Calculations on orthorhombic Y2MoN3 (Immm, orthorhombic) with r2SCAN yield a volume of 14 Å³/atom.
With r2SCAN, we obtain for orthorhombic TbSc2Ni3Sb3 (Imm2, orthorhombic) a density of 7.47 g/cm³ and an energy above competing phases of 14 meV/atom.
With r2SCAN+rVV10, we obtain for monoclinic ZrS3 (P21/m, monoclinic) a barrier to sliding of 3.13 meV/Å² and a barrier to sliding, at the harder gap if there are two of 3.13 meV/Å².
With r2SCAN, we obtain for hexagonal HoAgPb (P63mc, hexagonal) (remark: 4f moments left out) a net moment of 0.0 μB/atom.